DFT results

We ran r2SCAN (on a learned potential's structures, which DFT didn't relax again where its forces were small, with any size correction from that potential's own relaxations) on Sb2SiO5 (C2/c) (ion: O, by: vacancy, directions: 1) and found that its migration barrier for O by vacancies along the easiest path is 1.33 eV.
When C1 Sc2 (R-3m) is calculated with r2SCAN+D4 (remark: the magnetic order is undecided), the largest atomic moment is 0.02 μB, the magnetisation is 0.04 T and the size of the spin polarisation at Fermi level is 38 %.